formula; space group; method; volume [Å³/atom]
Cu2ZnGa2Se2S3; Cm; GGA-PBEsol; 19.7